Computed values

Crystal; Symmetry; Case; Method; Remark; Surface formation energy [J/m²]
orthorhombic Ni3Sb; -; (1 0 0) surface, 8.6 Å film; vdW-DF2; doubtful: it includes the strain energy of another functional's geometry; 0.8
LaScGe; I4/mmm; (1 0 0) surface, 8.6 Å film; DFT-PBEsol; -; 1.2
AuCu3-type YSn3; Pm-3m; (111) surface, 10.7 Å film; DFT-PBE; doubtful: it includes the strain energy of another functional's geometry; 0.4
wurtzite AlN; P63mc; (10-10) surface, 5.4 Å film; TPSS; doubtful: it includes the strain energy of another functional's geometry; 2.1
K2PtC2; P-3m1; (11-20) surface, 5.2 Å film; DFT-r2SCAN; -; 0.3
FeSi-type OsSi; P213; (001) surface, 7.2 Å film; vdW-DF2; doubtful: it includes the strain energy of another functional's geometry; 2.0
Fe2CoAl; P4/mmm; (1 1 0) surface, 5.7 Å film; DFT-PBE; doubtful: it includes the strain energy of another functional's geometry; 2.2
B33 ZrNi; Cmcm; (0 1 0) surface, 14.8 Å film; EAM (force field); -; 2.0
scotlandite (PbSO3); -; (0 1 0) surface, 10.6 Å film; DFT-PBE; doubtful: it includes the strain energy of another functional's geometry; 0.3
Ge4S3Se5; C2; (100) surface, 15.3 Å film; DFT-PBEsol; doubtful: it includes the strain energy of another functional's geometry; 0.3
tetragonal zircon BiVO4; I41/amd; (1 1 0) surface, 10.3 Å film; PET-OMat-S (machine-learned potential); -; 0.5
ThCr2Si2-type BaPd2As2; I4/mmm; (1 0 0) surface, 4.5 Å film; PW91; doubtful: it includes the strain energy of another functional's geometry; 0.7